{"formula": "amorphous InGaZnO4 cooled from the melt at 270 K/ps", "case": "O atom (bonded to 1 In, 1 Ga and 1 Zn; 2.60 Å from the defect) at an O vacancy holding two H (charge 0; as two H on metals; the missing O was bonded to 2 In, 1 Ga and 1 Zn; nearest metals Ga at 1.8 Å, In at 2.2 Å, In at 2.3 Å, Zn at 2.3 Å and In at 3.6 Å)", "xc": "DFT (r2SCAN)", "remark": "not checked against measurements; a learned potential made the glass; with the core hole its sign may differ", "initial-state O 1s core-level shift (CLS) from the mean O binding energy in the defect-free film [eV]": 0.24, "change in the atom's initial-state O 1s binding energy on introducing the defect [eV]": 0.33}
{"formula": "amorphous SiO2 with 4.1 OH per nm²", "case": "surface O atom (bonded to Si, and to Si of the adsorbate; 0.4 Å below the adsorbate-free surface's top heavy atom) beside the adsorbed product of the step O-H* + SiHCl3 → O-SiHCl2* + HCl, coverage 0.69 per nm²", "xc": "r²SCAN on r²SCAN+rVV10 geometries", "remark": "one small patch, and a learned potential made the glass; the surface is metastable, as it has a lower form; the product may have lower forms", "ground-state Bader charge of O [e]": -1.62, "Bader charge on core-ionised O, counting the hole's positive charge [e]": -0.90}
{"formula": "monoclinic-phase HfO2(-111) without adsorbates", "case": "one impact of a neutral 25 eV Ne atom, incident along the normal, aimed at a point 0.1 Å from the highest Hf atom, on a line that passes 1.69 Å from O at the top and 0.10 Å from Hf 0.9 Å below the top, slab at 0 K, at the moment of the greatest force on the projectile", "xc": "RPBE on r²SCAN geometries", "remark": "not checked against measurements; one trajectory, not a mean", "potential energy with respect to the substrate at rest and the projectile at infinite separation [eV]": 23.13}
{"formula": "clean (110) surface of molybdenum", "case": "reaction Mo-[C3H7Si]* + MoO2Cl2 → Mo-MoOCl2(O[C3H7Si])* at a full inhibitor layer of trichloro(propyl)silane (bound by Si(nPr)Cl3 → SiC3H7* + 3 Cl*; 2.0 per nm²), 1.54 nm² supercell", "xc": "optB88-vdW//r²SCAN+rVV10", "remark": "not checked against measurements; from a constrained structure, not a true saddle; the top may be a constrained point on the way into the layer", "transition-state level, with the zero of energy at the separated reactants [eV]": -0.57}